TiNbMoPt in F-43m, cubic (in the TiNbMoCo lattice) was studied in HSE06, where its calculated energy band gap equals 0.00 eV.
yttrium scandate (YScO$_{3}$) in R3c, rhombohedral was studied in DD-r2SCANH, where its calculated energy band gap equals 7.08 eV. In experiments on YScO3 (amorphous), the band gap is 6.0 eV (film).
Be$_{2}$SSe in I-42d, tetragonal (uniaxially strained by +0.8% along [100]) was studied in vdW-DF3-opt1, where its calculated energy band gap equals 2.80 eV.
Within PBEsol, KTlBr2 in P4/mmm is found to have a calculated energy band gap of 2.22 eV.